| Formula | Symmetry | System | Theory | Remark | Result |
|---|---|---|---|---|---|
| the gas-phase dissociative ionization e⁻ + Mn(allyl) → Mn⁺ + allyl + 2 e⁻ | - | - | CCSD(T)//ωB97X-D3(BJ) | not checked against measurements | E$_{th}$ (thermochemical, 0 K) 8.51 eV |
| Co | P6$_{3}$/mmc, No. 194 | Zn substituting for Co at the basal ⟨a⟩ edge dislocation, 1/3⟨11-20⟩(0001) slip system, line direction ξ = ⟨1-100⟩, 1 defect per 8.7 Å of line length | RPBE | the same calculation in r2SCAN missed its lab check in other metals | segregation energy to the dislocation, sign chosen so that positive means attraction 0.23 eV |
| the transition state of the gas-phase protolysis TiCl4 + N2H4 → Ti(NH2NH)Cl3 + HCl | - | singlet path | ωB97X-D3(BJ) | - | r_Ti–Cl (breaking bond) 3.78 Å; MBO(Ti–Cl) for the breaking bond 0.06; r_H–N (breaking bond) 1.13 Å; MBO(H–N) for the breaking bond 0.65; distance between the Ti and N atoms of the bond being made 2.02 Å; Mayer bond order of the forming Ti-N bond 1.27 |
| substrate-free ZrO$_{2}$ film 6 cation layers thick, cut parallel to the (100) plane of the antipolar Pbca crystal | - | hkl in the 10.1 × 5.3 × 5.1 Å cell setting, 2×1 surface supercell, pristine surfaces | r²SCAN+rVV10 | not checked against measurements; the k-mesh can miss a band edge | E$_{vac}$ − E$_{VBM}$ averaged over both surfaces 7.92 eV; mean of the top- and bottom-surface EAs 3.90 eV; calculated energy band gap (counting any surface states) 4.0 eV |
| wurtzite GaN alloyed with Be and Sn at 4.17% and 4.17% of the cation sites, respectively | - | zero stress, one Ga$_{44}$Be$_{2}$Sn$_{2}$N$_{48}$ special quasirandom structure (SQS), single-domain | HSE | not checked against measurements | C$_{11}$ 361 GPa; C$_{12}$ 131 GPa; C$_{13}$ 96 GPa; C$_{33}$ 393 GPa; C$_{44}$ 99 GPa |
| polar o-phase (Pca21) ZrO$_{2}$ (001) film with 6 layers of metal ions and vacuum on both sides | - | polarization along c, 1×2 surface cell, positive and negative polar surfaces bearing 2 OH⁻ and 2 H⁺ respectively, Sr-doped (1 on Zr sites, with 1 O vacancy, per 53 Å² cell), dopants in the surface cation layer on the positive side | LDA on r²SCAN+rVV10 geometries | not checked against measurements | doping reaction energy (reactant: rock-salt SrO, by-product: monoclinic ZrO$_{2}$) -1.236 eV per Sr |
| aqueous [Cu(C6H5N3)(H2O)2]⁺ | - | distorted T-shaped, singlet, ligand bound by 1 ring N, protonated at ring N; ligand, in any protonation state: benzotriazole | ωB97M-V/SMD//B3LYP-D4 with no outer waters | - | Cu–N(ring) Wiberg bond index 0.27; minimum Cu–water Wiberg bond order 0.07; max. WBI(Cu–OH2) 0.16 |
| H-covered GaN(0001) | - | reaction GaH(g) + H* → GaH2* (insertion in a surface bond) at a surface Ga atom, H on three top atoms in four, 1.05 nm² cell | r²SCAN+rVV10 | - | ΔZPE‡ (transition state minus adsorbed state) -0.04 eV; zero-point correction to E$_{TS}$, with the separated reactants as the zero of energy 0.07 eV; zero-point energy correction to the adsorption energy before reaction 0.10 eV; change in the product's energy relative to the separated reactants on including ZPE 0.11 eV |